Calculated properties

Formula; Case; Method; Remark; Result
Ge-I; As at a substitutional site adjacent to Sb at a substitutional site, at the measured lattice, charge 0, atom: Ge with 1 As at 2.43 Å and 3 Ge at 2.45 to 2.46 Å, 2.4 Å from the defect; PBEsol ΔSCF on r2SCAN geometries; "such values missed their lab check; one k-point can split like atoms by about 0.3 eV"; Ge 2p core-level shift relative to the perfect crystal 0.03 eV
initially bare α-quartz SiO2(0001), closed by siloxane bridges, after replacing 1.4 O per nm² by S; 1.44 nm² cell; r2SCAN+rVV10; -; "mean Bader charge per added sulfur atom bonded to 2 Si -1.44 e; mean S-Si bond length for added sulfur bonded to 2 Si 2.076 Å"